| Compound | Symmetry | System | Theory | Remark | Result |
|---|---|---|---|---|---|
| adsorbate-free MgO(100) | - | one impact of a neutral 50 eV Ar atom, 0° incidence (along the surface normal), flight line 0.62 Å from O and 1.48 Å from Mg in the top plane, slab temperature 0 K, depth = distance below the highest host atom, negative if above | r2SCAN molecular dynamics | one trajectory, not a mean | instantaneous depth of the bombarding particle 24.6 fs into the trajectory -0.49 Å; instantaneous depth of the bombarding particle 33.9 fs into the trajectory 0.15 Å; instantaneous depth of the bombarding particle 88.4 fs into the trajectory 0.87 Å; instantaneous depth of the bombarding particle 148.2 fs into the trajectory -0.72 Å; instantaneous depth of the bombarding particle 192.1 fs into the trajectory -1.97 Å; instantaneous depth of the bombarding particle 264.1 fs into the trajectory -3.88 Å |
| zinc-blende AlAs | F-43m | O on As's site next to Si on Al's site, in its lowest form at each charge | HSE06 | not checked against measurements | formation energy relative to the unstrained crystal at -1.5% hydrostatic volume strain, defect charge 0 -198 meV; formation energy relative to the unstrained crystal at +1.5% hydrostatic volume strain, defect charge 0 187 meV; formation energy shift for q = 0 under +2% in-plane biaxial strain on (001), energetically preferred orientation 234 meV; formation energy at -1% strain under [110] uniaxial stress relative to the unstrained crystal, charge state 0, energetically most favourable orientation -132 meV; formation energy at +1% strain under [110] uniaxial stress relative to the unstrained crystal, charge state 0, energetically most favourable orientation -5 meV |
| gaseous NiH | - | name: nickel monohydride | binary-encounter-Bethe (BEB) theory on G0W0 levels//ωB97X-D3(BJ) | not checked against measurements | total electron ionization cross section at 50 eV 4.17 Å²; total electron ionization cross section at 70 eV 4.56 Å²; total electron ionization cross section at 100 eV 4.75 Å²; total electron ionization cross section at 200 eV 4.43 Å²; total electron ionization cross section at 500 eV 3.11 Å²; total electron ionization cross section at 1000 eV 2.06 Å² |
| Ge₄S₃Se | No. 2 | N on the Se site, alloy with an ordered atomic arrangement | r2SCAN+rVV10 with HSE06 band edges | a further charge may be stable; this method missed its lab check | most positive thermodynamically stable charge state 0.00 e; lowest stable net charge -1 e |
| a-InGaZnO (In:Ga:Zn = 2:1:2) | - | Ga atom (bonded to 4 O; 2.94 Å from the defect) at an O vacancy holding two H (charge +2; as one H on metal and a hydroxyl; the missing O was bonded to 3 In and 1 Zn; nearest metals Zn at 1.9 Å, In at 2.1 Å, In at 2.2 Å, Ga at 3.7 Å and In at 3.8 Å) | r2SCAN | such values missed their lab check; a learned potential made the glass | C_Q (e²qQ/h) of ⁷¹Ga -10.5 MHz; asymmetry parameter of the nuclear quadrupole interaction 0.31 |
| C | Fd-3m | Cr on C's site, charge 0, spin 1, about Td symmetry, nucleus: C with 4 C at 1.54 Å, 3.56 Å from the atom with the most spin, mean of 6 alike | PBEsol on HSE06 geometries | - | ¹³C Fermi contact term a 0.04 MHz; dipolar ¹³C hyperfine coupling constant T (A∥ = a_iso + 2T) 0.47 MHz; Voronoi atomic spin population ρ 0.000 electrons |
| reaction Al(CH3CH(CH2)CH3)3* → Al(CH3CH(CH2)CH3)2* + CH3CH(CH2)CH3* on Al/Sc-terminated Al3Sc(111) precovered with 2.5 CH3CH(CH2)CH3 per nm² | - | simulation cell of 2.03 nm² in the surface plane | harmonic transition-state theory on optB88-vdW//rev-vdW-DF2 | the same calculation in rev-vdW-DF2 missed its lab check on clean surfaces' barriers; may be too fast, as any rise to the separated fragments isn't counted | log10 of the rate constant of the forward reaction in s⁻¹ at 200 °C 7.2; log10 of the rate constant of the forward reaction in s⁻¹ at 300 °C 7.9; log10 of the rate constant of the forward reaction in s⁻¹ at 400 °C 8.4 |
| amorphous In-Ga mixed oxide with a molar In-to-Ga ratio of 1:1 | - | O atom (neighbours Ga at 1.90 Å (which has 5 O), Ga at 2.00 Å (5 O), In at 2.08 Å (6 O), In at 2.20 Å (6 O)), defect-free quenched configuration #6, spectral broadening 1 eV, measured ZnO peak used as the energy calibration standard | LAK with a full core hole on r2SCAN geometries | not checked against measurements; a learned potential made the glass | O K-edge absorption cross section at the 1st of 3 peaks 1.35 Mb; O K-edge XAS intensity at the top of peak 2 of 3 (as a cross section) 0.68 Mb; absolute height of the 3rd of 3 oxygen K-edge absorption peaks 0.48 Mb |
| dissociation of adsorbed H₂ into 2 adsorbed H atoms on Ru(101̄5) at a H precoverage of 14.8 nm⁻² | - | simulation cell of 1.35 nm² in the surface plane | harmonic transition-state theory on r2SCAN+rVV10//rev-vdW-DF2 | the same calculation in rev-vdW-DF2 missed its lab check on clean surfaces' barriers; the layer has a lower arrangement that the search missed | log10 of the reactive sticking coefficient at 300 °C, neglecting site blocking by the layer 0.0 |
| low-cristobalite SiO₂(101) with 4.9 F per nm² | - | ligand transfer F* + GaCl3 → Cl* + GaFCl2, which hands Cl to a top Si atom (originally bonded to 3 O and 1 F), lateral cell area of 1.63 nm² | transition-state theory on ωB97M-V//r2SCAN+rVV10 with a CCSD(T) cluster correction | r2SCAN+rVV10 missed its lab check on barriers; a higher saddle may lie on the way; the products lie above the transition state | log10 of the rate of passing over the activation barrier in s⁻¹ per available site, gas reactant at 1 Torr, 150 °C -10.4; log10 of the rate of passing over the activation barrier in s⁻¹ per available site, gas reactant at 1 Torr, 250 °C -8.3; log10 of the rate of passing over the activation barrier in s⁻¹ per available site, gas reactant at 1 Torr, 350 °C -6.8; log10 of the rate constant (s⁻¹) from the adsorbed state at 150 °C -4.0; log10 of the rate constant (s⁻¹) from the adsorbed state at 250 °C -0.9; log10 of the rate constant (s⁻¹) from the adsorbed state at 350 °C 1.2 |
| single antimony atom on the clean, distorted (100) face of cubic TaN | - | - | RPBE | the same calculation in r2SCAN+rVV10 missed its lab check on barriers; the saddle is unconfirmed; a soft, vacancy-free slab, unlike the real crystal | E_a for hopping along the fast-diffusion direction 0.275 eV |
| bare (111)-oriented Cu | - | band of the Mo-C stretch of C bonded to Mo and O (one mode per cell) at the reacting site after the step Mo(CO)6 → Mo(CO)5* + CO*, lateral cell size 0.9 nm² | rev-vdW-DF2 | the product may have lower forms | mean bond length ⟨r⟩ of the stretching bonds 2.045 Å |
| InP (indium phosphide) | - | Fe on the In site, lowest-energy configuration for each charge state | r2SCAN | - | principal value of the isotropic elastic dipole tensor, P, for q = -1 and E_F = E_VBM (positive = expansive) -5.9 eV |
| a single In adatom on Ag(100) | - | - | RPBE | the same calculation in r2SCAN+rVV10 missed its lab check on metal adatoms | adatom adsorption energy, E_ads = E(slab+atom) − E(slab) − E(atom) -1.995 eV |
| a-InGaZnO (In:Ga:Zn = 1:1:2) | - | O atom (bonded to 1 In, 1 Ga and 1 Zn; 2.85 Å from the defect) at an O vacancy holding two H (charge 0; as two H on metals; the missing O was bonded to 1 Ga and 2 Zn; nearest metals Ga at 1.9 Å, Zn at 1.9 Å, Zn at 2.1 Å, Zn at 3.1 Å and Ga at 3.3 Å) | LAK on r2SCAN geometries | such values missed their lab check; a learned potential made the glass | ¹⁷O NMR quadrupolar coupling parameter C_Q 5.18 MHz |
| Ge | - | substitutional Nb atom, q = 0, S = 1/2, Nb displaced from the lattice site, akin to an interstitial–vacancy complex, defect density 1e20 cm⁻³ | r2SCAN + T-matrix and Boltzmann transport | this method missed its lab check; leaves out scattering by the defect's spin or reorientation; rough, as its electronic state depends on the k-points | mean phonon scattering rate at 0.5 THz due solely to defect-induced IFC changes 0.096 ns⁻¹; mean phonon scattering rate at 1 THz due solely to defect-induced IFC changes 2.0 ns⁻¹; mean phonon scattering rate at 1.5 THz due solely to defect-induced IFC changes 58 ns⁻¹; mean phonon scattering rate at 2 THz due solely to defect-induced IFC changes 79 ns⁻¹; mean phonon scattering rate at 3 THz due solely to defect-induced IFC changes 140 ns⁻¹; mean phonon scattering rate at 4 THz due solely to defect-induced IFC changes 170 ns⁻¹ |
| gaseous NiCp(allyl) | - | name: (allyl)(cyclopentadienyl)nickel | G0W0@ωB97X-D3(BJ)//ωB97X-D3(BJ) | not checked against measurements | binding energy of the occupied level numbered 1 from the HOMO, degenerate sets counted once 7.0 eV; binding energy of the occupied level numbered 2 from the HOMO, degenerate sets counted once 7.9 eV; binding energy of the occupied level numbered 3 from the HOMO, degenerate sets counted once 8.2 eV; binding energy of the occupied level numbered 4 from the HOMO, degenerate sets counted once 8.5 eV; binding energy of the occupied level numbered 5 from the HOMO, degenerate sets counted once 9.2 eV; binding energy of the occupied level numbered 6 from the HOMO, degenerate sets counted once 9.6 eV |
| Si-O bond-breaking step in wet etching of low-k OSG (modeled by the Si(CH₃)(OH)₂-OSiH₃ cluster) by H₃PO₄ plus H₃O⁺ in water | - | 1 M pre-complexed etchant, +3 explicit H2O, associative route | ωB97M-V/SMD//B3LYP-D4 | this method missed its lab check | electronic energy of TS1 (Si–O bond formation and H transfer) relative to the separated reactants -2.8 kJ/mol; electronic energy of the intermediate adduct with respect to the isolated reactants -6.2 kJ/mol; electronic energy of the second transition state (Si–O bond breaking with hydrogen transfer) with respect to the isolated reactants 7.9 kJ/mol; electronic energy of the product complex relative to the isolated reactants -39.3 kJ/mol |
| BCl₃ on an initially clean, non-crystalline Al₂O₃ surface | - | non-dissociative adsorption, θ = 0.90 nm⁻² | r2SCAN+rVV10 | one small patch, and a learned potential made the glass; at best metastable, as a reacted form is lower in r2SCAN+rVV10; a bond of the surface opens | net charge of the adsorbed species by Bader partitioning -0.03 e; vacuum-level change caused by the adsorbate 0.28 eV |
| Cl on O's site in amorphous In-Ga-Zn oxide (In:Ga:Zn = 1:4:1) | - | mean over sites | HISS | a learned potential made the glass; not checked against measurements; the sites that gave a value needn't be typical | reaction energy for filling the oxygen vacancy with ½Cl₂ (charge state 0 → +1, Fermi level at the CBM, negative if favorable) -1.49 eV; reaction energy for filling the oxygen vacancy with ½Cl₂ (charge state +2 → +1, Fermi level at the CBM, negative if favorable) -2.73 eV |
| a-InGaZnO (In:Ga:Zn = 2:3:1) | - | nearest metal to an H on metal at interstitial H (charge -1) | LAK on r2SCAN geometries | such values missed their lab check; a learned potential made the glass; some sites include a lasting rearrangement of the glass; most sites probably have a lower form | ⁶⁷Zn QCC magnitude (C_Q), avg. of 6 sites where the metal is Zn 22.4 MHz; lowest absolute value of C_Q(⁶⁷Zn) across 6 Zn-occupied sites 8.0 MHz; maximum magnitude of the ⁶⁷Zn quadrupolar coupling constant C_Q over 6 sites where that atom is Zn 41.7 MHz; standard deviation (1σ) of the magnitude of the ⁶⁷Zn quadrupolar coupling constant C_Q over 6 Zn sites 12.6 MHz; magnitude of the ⁶⁷Zn quadrupole coupling constant C_Q (e²qQ/h), mean of 3 sites bonded to 3 O and 1 H 26.5 MHz; magnitude of the ⁶⁷Zn quadrupole coupling constant C_Q (e²qQ/h), mean of 3 sites bonded to 4 O and 1 H 18.4 MHz |
| a Ga dangling bond (backed by three N) near the interface of SiO2 on the polar faces of Al0.25Ga0.75N | - | 0.6 Å into the Al0.25Ga0.75N from interface 1, the metal face, (0001), of Al0.25Ga0.75N against SiO2, total charge 0, reaction: among the atoms of Ga-H + HF, a step that breaks Ga-H and F-H and forms Al-F and H-H | RPBE | one path at one site in one model; a more direct path may be much lower; an end point may not be fully relaxed; not checked against measurements | E_TS − [E(neutral passivated site) + E(HF, gas)] 0.15 eV |
| SiCl₄* on Si-terminated NbSi₂(101̄2) precovered with 13.7 Si*/nm² | - | simulation cell of 1.53 nm² in the surface plane | rev-vdW-DF2 | this method missed its lab check on clean surfaces; the layer has a lower arrangement that the search missed | E_ad (negative = bound) -0.46 eV; adsorption energy penalty vs. the clean surface (positive = weaker binding) -0.06 eV |
| heavily Ga-doped Si₃Ge (P-4m2) with 0.521% substitution on the Si sublattice (1.9×10²⁰ cm⁻³) | - | chemically ordered alloy, supercell of neutral dopants, mm2 dopant site with 2 Si and 2 Ge nearest neighbors, lattice constants from undoped r2SCAN, SOC not included | TASK on r2SCAN geometries | the same calculation in HSE06 missed its lab check; another form is close in energy, and other methods may prefer it | Drude effective mass for an equal density of holes in the rigid bands of the undoped host 0.286 m₀; unscreened free-carrier plasma energy from rigid emptying of the undoped host's valence bands to the same hole concentration 0.952 eV |
| the reaction Si(CH3)2(CHCH2)* → Si(CH3)(CHCH2)* + CH3* on Al/Cu-terminated η2-CuAl(001) (axes b < c < a) | - | - | RPBE//rev-vdW-DF2 | the saddle has no imaginary mode on a rigid slab; the surface itself rearranges | barrier height from the adsorbed reactant to the transition state 1.20 eV |
| reaction H2* + Cl* → HCl* + H* on Si-terminated TaSi2(10-12) precovered with 9.2 Cl per nm² | - | simulation cell of 1.53 nm² in the surface plane | RPBE//rev-vdW-DF2 | the surface itself rearranges; the layer rearranges into a lower form than its reference; the layer rearranges into a higher form than its reference, and a lower one may exist; an adsorbed state may be short-lived; the layer has a lower arrangement that the search missed; may include a further rebuilding of the surface; the layer is metastable | transition-state energy relative to the separately adsorbed reactants 1.44 eV |
| o-Hf₀.₅Zr₀.₅O₂ (Pca2₁, polar) | - | film orientation (101), biaxial strain -1%, one Hf₁₆Zr₁₆O₆₄ SQS, switching path: uniform, polar ↔ spacer layer swap | r2SCAN+rVV10 | - | average anion displacement relative to the cations 0.590 Å; anion effective charge Z_eff averaged over its displacement -1.97 e |
| InAl₇N₈ (indium aluminum nitride) | No. 8 | Re on the Al site, ordered alloy, Wyckoff 4b, NN: 4 N, d_avg = 1.90 Å, Δμ_i = 0 vs. pure elements | rev-vdW-DF2 with HSE06 band edges | not checked against measurements | midgap formation energy 6.07 eV; thermodynamically stable charge state at E_F = E_VBM + E_g/2 1 e |
| 4H-CSi | No. 186 | Ru on the Si site, at a hexagonal (h) Si lattice site, total spin moment 0 μB in the 0 charge state and 1 μB in the -1 charge state | DD-r2SCAN | such values missed their lab check | vertical emission energy for radiative electron capture at charge state 0 0.35 eV; vertical defect-to-conduction-band transition energy, initial charge -1 0.95 eV; vertical emission energy for radiative hole capture at charge state -1 2.55 eV; vertical photoionization energy for hole emission from charge state 0 3.15 eV |
| a single Al adatom on monolayer 1T-ZrS2 | - | - | rev-vdW-DF2 | the same calculation in r2SCAN+rVV10 missed its lab check on metal adatoms | adatom adsorption energy, E_ads = E(slab+atom) − E(slab) − E(atom) -2.817 eV |
| aqueous conversion of [La(SO4)(H2O)8]⁺ (capped square antiprismatic, singlet, ligand bound by 1 sulfuryl O) to [La(SO4)(H2O)7]⁺ (square antiprismatic, singlet, ligand bound by 1 sulfuryl O) | - | balanced by liquid water; ligand, in any protonation state: sulfate | ωB97M-V/SMD//B3LYP-D4 with no outer waters | not checked against measurements | standard-state Gibbs free energy change (25 °C) -6.8 kJ/mol |
| the aqueous oxidation of the Si-Si bond of SiH2(SiH3)-SiH3 (a cluster model of silicon) by HO2⁻ | - | 4 further explicit waters, etchant at 1 mol/L, multistep oxidation | LC-ωPBE-D3(BJ)/SMD//B3LYP-D4 | this method missed its lab check | overall free-energy barrier ΔG‡ (25 °C, largest climb from the reactants or any earlier minimum) 73.7 kJ/mol; log₁₀(k_TST/s⁻¹) per bond (25 °C, [etchant] = 1 M) -0.1 |